{"compound": "Nb2RuWO8 (niobium ruthenium tungsten oxide)", "space_group": "P-1", "method": "MACE-MPA-0 (machine-learned potential)", "remark": "doubtful: the cell and its end members may not have kept one structure", "NbWO4–NbRuO4 mixing energy (P21/c endmembers as reference) [meV/atom]": -5.948}